Simulation summary

Within GGA-PBEsol, cubic Ce3AlN (Pm-3m) is found to have an E_f of -0.73 eV per atom.

Within r²SCAN, the (101) face of tetragonal Ba3In2O6 (I4/mmm) is found to have a semi-local DFT ionization potential (IP) of 4.42 eV and an electron affinity (semilocal DFT) of 3.02 eV.

Within DD-r2SCANH, 10H-carborundum (P3m1) is found to have a difference between the lowest direct and fundamental band gaps (E_dir − Eg) in DD-r2SCANH of 1.22 eV.

orthorhombic HoTeI (Pmmn) was studied in r2SCAN+D4, where its density equals 6.08 g cm⁻³ and its formation energy with respect to competing phases equals 4 meV atom⁻¹.

monoclinic Mg7CdZn56O64 (Cm) was studied in r²SCAN, where its E_f equals -1.76 eV per atom.

The (001) face of tetragonal plumbous oxide was studied in HSE06, as a correction to r2SCAN+rVV10, where its ionisation energy (IE) of the most stable crystal face calculated with HSE06 equals 4.51 eV and its HSE06 electron affinity equals 2.64 eV.

TeSe2O6 (P21/c) was studied in r2SCAN+rVV10, where its density equals 4.45 g cm⁻³, its formation energy with respect to competing phases equals 79 meV atom⁻¹ and its energy of cohesion equals 3.58 eV per atom.

Within HSE06, triclinic Ti7Nb(CO3)16 (P-1) is found to have a computed band-gap energy of 0.00 eV.

monoclinic Na15CuPt8H16F64 (C2) was studied in r²SCAN, where its density equals 4.50 g cm⁻³, its formation energy with respect to competing phases equals 12 meV atom⁻¹ and its energy of cohesion equals 3.60 eV per atom.

LaScGe3 (P63/mmc) was studied in r²SCAN, where its magnetization M equals 0.07 μB per atom.

Within G0W0 with the Bethe-Salpeter equation (from r2SCAN), BaSi2O5 (Pnma) (remark: estimated for the indirect exciton, with the direct one at 7.28 eV) is found to have a computed G0W0+BSE optical gap of 7.11 eV.

Within G0W0@r2SCAN (with r2SCAN's spin-orbit coupling added), hexagonal KZnAs (P63/mmc) is found to have a computed smallest direct gap from G0W0 with spin-orbit coupling of 1.27 eV and a computed offset of the smallest direct gap above the band gap in G0W0 with SOC of 0.00 eV.

hexagonal Ti2Al (P63/mmc) was studied in r²SCAN, where its compression modulus equals 122 GPa.

The (010) face of monoclinic calcium monoaluminate (P21/m) was studied in r²SCAN, where its electron affinity (semilocal DFT) equals -0.08 eV and its semi-local DFT ionization potential (IP) equals 5.62 eV.

Within r2SCAN+D4, orthorhombic ordered Bi2Se1.5S1.5 (Pmc21) is found to have an average volume per atom of 26.8 Å³ per atom.

Within RPBE, the (010) face of monoclinic Cu3AsSe3S (Cm) is found to have a RPBE adsorption energy of C of 3.23 eV.

tetragonal AgCu7In8Te16 (I-4) was studied in HSEsol, where its density equals 6.11 g cm⁻³ and its formation energy with respect to competing phases equals 2 meV atom⁻¹.

Within r²SCAN, tetragonal ordered ZnGe0.5Si0.5P2 (I-4) is found to have a minimum anti-site pair energy of 0.02 eV.

scheelite-type KOsO4 was studied in r²SCAN, where its magnetization M equals 0.00 μB per atom.

Within r²SCAN, monoclinic KLaSiS4 (P21) is found to have a shear modulus of 13 GPa and a tensile modulus of 33 GPa.

The (100) face of tetragonal Y5Ir3 (P4/ncc) was studied in r²SCAN, where its surface formation energy equals 1.30 J/m².

Within G0W0@r2SCAN (with r2SCAN's spin-orbit coupling added), tetragonal K3VSe4 (I-42m) is found to have a computed smallest direct gap from G0W0 with spin-orbit coupling of 3.20 eV and a computed offset of the smallest direct gap above the band gap in G0W0 with SOC of 0.06 eV.

Within r²SCAN, a single lithium impurity atom in tetragonal Mo3Si4 (I4/mmm) is found to have an E_sol(Li) of 0.64 eV, a Li solution enthalpy at saturation of 0.82 eV and a misfit volume of Li of -0.4 Å³.

The (110) face of tetragonal Ir5ZnGa4 (P4/mmm) was studied in r²SCAN, where its surface formation energy equals 1.60 J/m².

The (0001) surface of Zr2Mn3Ir (R-3m) was studied in r²SCAN, where its surface formation energy equals 2.17 J/m².

Ba2Y(BO3)2Cl (P21/m) was studied in r²SCAN, where its density equals 4.47 g cm⁻³, its formation energy with respect to competing phases equals -12 meV atom⁻¹ and its energy of cohesion equals 6.44 eV per atom.

Experimentally, Fe2O3 (R-3c) has a mean surface energy of 1.35 J/m² (300 K). Within r2SCAN+U+rVV10, the (023) face of post-perovskite diiron trioxide (remark: may be polar) is found to have a surface formation energy of 1.42 J/m².

Within r²SCAN, the (10-12) surface of LaIr2O6 (P-31m) (remark: perhaps lowered by a distortion) is found to have a surface formation energy of 1.21 J/m².

Within r²SCAN, hexagonal SrPd6As4 (P-6m2) is found to have an average volume per atom of 17.3 Å³ per atom.

tetragonal Cu2BeGeS4 (I-4) was studied in the study of doping limits (r2SCAN+rVV10, against HSE06's band edges), where its p-type dopability limit above the valence band edge equals 0.07 eV and its n-type doping limit below the conduction band minimum equals 1.046 eV.

The (001) face of orthorhombic Y3Pt2Zn3 (Cmcm) was studied in r²SCAN, where its electron work function equals 3.95 eV.

Within HSE06, triclinic Mg7CoV8O16 (P-1) is found to have an E_f of -2.56 eV per atom.